Simulation summary

Q: What does r2SCAN+rVV10 give for monolayer SnS in the SnS-type structure (at +4% strain along the zigzag axis with the other axis held, in a form with the polar displacement turned along the zigzag axis, on the polar form's lattice) (remark: not checked against measurements)?
A: The energy relative to the polar form is 82.70 meV per 4-atom cell.

Q: What does rev-vdW-DF2//r2SCAN+rVV10 give for the reaction HfCp(NMe2)3 → Hf(C5H5)(NMe2)2* + NMe2* (HfCp(NMe2)3 = (cyclopentadienyl)tris(dimethylamido)hafnium) at a full inhibitor layer of hexafluoroacetylacetone (enol) (bound by Hhfac → C5HO2F6* + ½ H2; 2.7 per nm²), less one molecule per cell, on bare Cu(111) (1.48 nm² cell) (remark: not checked against measurements; an unconfirmed saddle; the inhibitors move aside, over an unknown barrier)?
A: The transition-state energy (relative to the separated reactants) is 0.63 eV, the activation barrier (from the adsorbed state) is 1.54 eV and the shift of the transition-state energy by the inhibitor (inhibited less uninhibited surface, each at its best site) is 0.82 eV.

Task: estimate the RPBE//rev-vdW-DF2 result for surface-bound N atom on Si-terminated Mo₅Si₃(110) (remark: the same calculation in rev-vdW-DF2 missed its lab check).
Answer: formation energy (against NH3(g) and H2(g)) 0.26 eV

Task: estimate the ωB97M-V//r2SCAN+rVV10 result for atomic Cl adsorbed on chlorinated α-Al2O3(0001), with 5.1 terminal Cl and 5.1 bridging OH per nm² (surface coverage 0.73 /nm²) (remark: not checked against measurements).
Answer: adsorption energy (negative if bound) -0.47 eV and adsorption energy (against half a free Cl2 molecule) 0.78 eV

Task: estimate the transition-state theory on optB88-vdW//r2SCAN+rVV10 result for the reaction MoCl5 → MoCl4* + Cl* at a full inhibitor layer of butyltrihydroxysilane (bound by Si(nBu)(OH)3 → SiC4H11O3* + ½ H2; 5.6 per nm²) on pristine TiN(100) (surface cell area 1.78 nm², p = 10 Pa) (remark: not checked against measurements; a surface atom is drawn up, over an unknown barrier; from a constrained structure, not a true saddle; its electronic state is in doubt; the adsorbed precursor is ionized, so this holds only at about one per cell; the final products' energy is unknown; with estimated vibrations).
Answer: log10 of the net rate per site in s⁻¹, ignoring competing reactions (250 °C) -46.8, log10 of the net rate per site in s⁻¹, ignoring competing reactions (400 °C) -36.9 and log10 of the net rate per site in s⁻¹, ignoring competing reactions (550 °C) -30.6

Task: estimate the r2SCAN+rVV10 result for the etch step (*Ge)2(*GeH)GeH + MeOH(g) → (*Ge)2(*GeH)Ge(OCH3) + H2(g) (MeOH replacing H) on (2×1) Ge(100) with one hydrogen atom chemisorbed on each atom of the surface dimers (supercell cross-section 1.28 nm²) (remark: this method missed its lab check on barriers).
Answer: activation barrier (from the adsorbed state) 1.66 eV, transition-state energy (relative to the separated reactants) 1.35 eV, reverse barrier (from the adsorbed products) 1.60 eV and overall barrier (largest rise from any state to a later one, desorption included) 1.66 eV

Task: estimate the DD-PBE0 on HSE06 geometries result for the V_N–V_Si center in sinoite (Si₂N₂O) (charge 0, spin 1/2, about C1 symmetry, nucleus: Si with 1 O at 1.63 Å and 3 N at 1.72 to 1.73 Å, 3.71 Å from the atom with the most spin) (remark: the isotropic part lacks core polarization).
Answer: isotropic ²⁹Si hyperfine coupling a 1.42 MHz and axial ²⁹Si hyperfine coupling b (A∥ = a + 2b) -0.26 MHz

Task: estimate the PBEsol at r2SCAN's lattice result for the Bi_Si–Siᵢ center in c-Si (Cs geometry, charge q = 0) (remark: further local modes may be missing).
Answer: bond length Si-Si (the shortest at the defect, 64-site cell, one k-point) 2.282 Å

Task: estimate the optB88-vdW//rev-vdW-DF2 result for CH₃CH₂CH₃* on the Si-terminated RhSi(011) surface (MnP structure type, axes b < a < c) (remark: the same calculation in rev-vdW-DF2 missed its lab check on binding energies).
Answer: harmonic free energy of adsorption at 10 Pa (200 °C) 0.62 eV, harmonic free energy of adsorption at 10 Pa (300 °C) 0.83 eV and harmonic free energy of adsorption at 10 Pa (400 °C) 1.04 eV

Task: estimate the r2SCAN+rVV10 result for a freestanding Hf₀.₅Zr₀.₅O₂ membrane with (111) faces and 5 cation layers, derived from the polar oIII polymorph (Pca2_1) (P_s along c, interleaved Hf and Zr atomic layers, each surface carrying 3 H₂O and the positive one donating 1 H⁺ to the negative one, counts per 45 Å² cell) (remark: not checked against measurements).
Answer: mean bond length of OH bound to 2 cations (at the polarization's positive face) 2.16 Å, mean Bader charge of OH bound to 2 cations (at the polarization's positive face) -0.70 e, mean bond length of H2O bound to 1 cation (at the polarization's positive face) 2.29 Å and mean Bader charge of H2O bound to 1 cation (at the polarization's positive face) -0.01 e

Task: estimate the DFT (r2SCAN) result for NbLiO₃ (R3c, No. 161) (LiNbO₃-type crystal, [101̄0] compressive loading, cell otherwise free to relax).
Answer: stiffness of the softest long-wavelength acoustic wave (at 12% compressive strain) 31.1 GPa and stiffness of the softest long-wavelength acoustic wave (at 16% compressive strain) 5.6 GPa

Task: estimate the r2SCAN+rVV10 result for NH2 adsorbed on fluorinated anatase TiO2(101), with 5.2 terminal F and 5.2 bridging F per nm² (coverage 0.86 per nm², intact).
Answer: deformation energy of the surface 0.85 eV, deformation energy of the adsorbate 0.04 eV, interaction energy of the deformed adsorbate and surface -1.43 eV, nonlocal dispersion term of the adsorption energy -0.15 eV, zero-point energy change on adsorption 0.14 eV and highest harmonic wavenumber of the adsorbate 3536 cm-1